Calculated properties

Task: estimate the vdW-DF3-opt1 result for a (1 0 1) slab of MoCuAl4 (P4/mmm, tetragonal) (10.1 Å film).
Answer: work function Φ 4.51 eV

Task: estimate the HSE12s result for a (1 1 0) slab of Ca2LaZn3 (P4/mmm, tetragonal) (10.2 Å film).
Answer: work function Φ 2.97 eV

Q: What does HSE06 give for a (0 1 0) slab of Y6RhZn5 (Cmmm, orthorhombic) (14.8 Å film)?
A: The work function Φ is 3.56 eV.

Task: estimate the r2SCAN result for the (001) surface of WRu12 (Im-3) (10.7 Å film).
Answer: work function Φ 4.82 eV

Q: What does r2SCAN+SOC give for a (1 1 0) slab of Ti4TaAl5 (P4/mmm, tetragonal) (7.9 Å film)?
A: The work function Φ is 4.11 eV.

Q: What does PBEsol give for the (11-20) surface of Nb4AlSiC2 (P-6m2) (6.3 Å film)?
A: The work function Φ is 3.82 eV.

Q: What does HSE03 give for a (1 0 0) slab of CaRuCuSi2 (I-4m2, tetragonal) (6.0 Å film)?
A: The work function Φ is 3.95 eV.

Task: estimate the HISS+SOC result for a (1 0 1) slab of Ta5Pd (P4/mmm, tetragonal) (12.4 Å film).
Answer: work function Φ 3.68 eV

Q: What does WC give for the (010) surface of CuGe2As3 (Imm2) (17.7 Å film)?
A: The work function Φ is 4.59 eV.

Q: What does WC give for a (11-20) slab of Sr2MgZn (R3m, rhombohedral) (9.5 Å film)?
A: The work function Φ is 1.76 eV.

Q: What does HSEsol give for a (0 1 0) slab of TeSe (P212121, orthorhombic) (13.1 Å film) (remark: doubtful: this k-mesh is coarse for a metal)?
A: The work function Φ is 5.19 eV.

Q: What does r2SCAN give for the (100) surface of Zr2Co2Sn (P4/mbm) (7.1 Å film)?
A: The work function Φ is 3.54 eV.

Task: estimate the HSE06 result for a (10-10) film of MgPdGa (about 8 Å thick (on the ordered crystal's own axes), with In for the outermost Ga).
Answer: work function Φ 4.20 eV

Q: What does LDA give for a (10-10) surface slab of ScZr2Zn6 (about 13 Å thick ({11-20} on the underlying hexagonal axes))?
A: The work function Φ is 4.63 eV.

Task: estimate the r2SCAN result for the (111) surface of Ti6Ga2O (Fm-3m) (4.6 Å film).
Answer: work function Φ 4.51 eV

Task: estimate the LDA result for N substituting for S (site 2 of 3) in a sheet of HfPt2S3Se3 (1 in 9) (remark: doubtful).
Answer: work function Φ 5.65 eV

Task: estimate the PBEsol result for a (10-10) slab of La3BiSe2 (P-3m1, trigonal) (3.8 Å film).
Answer: work function Φ 3.87 eV

Task: estimate the HSE06 result for a Cr-for-vanadium substitution in a sheet of HfVS2Se2 (1 in 6).
Answer: work function Φ 6.34 eV

Q: What does r2SCAN give for a (0 0 1) slab of In8Sn (I4/mmm, tetragonal) (10.0 Å film)?
A: The work function Φ is 3.94 eV.

Q: What does HSE06 give for a (11-20) slab of Hf2S3 (R-3, rhombohedral) (12.1 Å film)?
A: The work function Φ is 4.28 eV.

Q: What does r2SCAN give for a (1 0 1) slab of Hf4ZrCo5 (P4/mmm, tetragonal) (9.2 Å film)?
A: The work function Φ is 3.94 eV.

Task: estimate the HSE06 result for a (0 1 0) slab of TiPdSi (Pnma, orthorhombic) (7.5 Å film).
Answer: work function Φ 4.45 eV

Task: estimate the HSE06 result for a (0001) slab of Co2Ga2Sn (P-3m1, trigonal) (14.6 Å film).
Answer: work function Φ 4.65 eV

Q: What does PBEsol give for a (0 0 1) slab of MoGe2O6 (C2/c, monoclinic) (7.9 Å film)?
A: The work function Φ is 5.28 eV.